gaseous Ni(vtms)(CO)3⁻, doublet, rearranged, anion of: tricarbonyl(vinyltrimethylsilane)nickel by ωB97X-D3(BJ) -> closest Ni-C distance 1.787 Å